1. thermal ALD of Al3Ti on Al-terminated Al3Ti(110) from Ti(N(CH3)2)3Cp, then Al(CH3)3, doses: 10 Pa for 2 s then 100 Pa for 10 s, with 5 s purges: a mean-field microkinetic model on optB88-vdW//rev-vdW-DF2 (worse than guessing on published processes) (remark: this model missed its lab check; the model has no sink for the precursor's carbon, so any that stays limits growth; saturation is unsure, as dense layers rebuild the surface; the cycles deposit an excess of the co-reactant's metal, with solid AlN favoured; the co-reactant alone keeps depositing its own metal; not yet steady) net Al growth per cycle (400 °C) 2.1 atoms/nm²